Calculated properties

HfZrCuSi$_{4}$ (Cmcm) by HISS => calculated E$_{g}$ 0.00 eV
LaY$_{2}$Ga$_{6}$ (P$\bar{3}$1m), substitutional Al impurity at the Ga site, 1 in 18 by LDA (remark: doubtful: it includes the strain energy of another functional's geometry) => substitution energy E$_{sub}$ 0.35 eV